Formula & Symmetry & Method & Result \\
\hline
Pb3BrI5 & P3m1 & rVV10 & mean atomic volume 41.7 Å³ per atom \\
YScInN3 & I4mm & GGA-PBEsol & elastic constant C$_{13}$ 121.3 GPa; elastic constant C$_{33}$ 276.3 GPa; elastic constant C$_{44}$ 116.7 GPa; Poisson's ratio ν$_H$ in the Hill approximation 0.242; longitudinal sound velocity v$_l$ (polycrystalline) 7.194 km s⁻¹; polycrystalline transverse sound velocity 4.195 km s⁻¹ \\